Simulation summary

zinc-blende gallium nitride [F-43m, #216]; HSE06; calculated band gap 2.85 eV; vs experimental value: band gap 3.23 eV (cubic, 300 K)
pyrite-type magnesium ditelluride, +1.5% biaxial strain parallel to (111); HSE06@PBE; calculated smallest direct gap 1.833 eV
trigonal ScGe2InTe5 [P3m1, #156]; PBE (remark: doubtful); density of states within about 0.2 eV of the Fermi level 0.132 states/eV per atom
monoclinic LaPTe3 [P21/m, #11]; PBE; density 6.095 g/cm³; mean distance to the nearest neighbour 2.655 Å; lattice constant a 5.982 Å; lattice constant b 7.190 Å; lattice constant c 7.167 Å; β of the conventional cell 102.3 °